Simulation summary

With r2SCAN+rVV10, we obtain for the reaction Si-H* + TiI4 → Si-TiI3* + HI on Si(100)-(2×1) with H-Si-Si-H surface dimers (one H per dimer atom) (slab cell with a surface area of 1.18 nm²) a product-state length of the newly formed Ti–Si bond of 2.55 Å.